First-principles data

We ran PBEsol on Mn$_{5}$Ta$_{4}$W(110) (P4/mmm) (8.5 Å film) and found that its theoretical E$_{g}$ is 0.0 eV.
When C7NH3S (P1) is calculated with DD-RSH-CAM (remark: doubtful: this method may have relaxed the cell to another structure than the given one), the theoretical E$_{g}$ is 2.6 eV.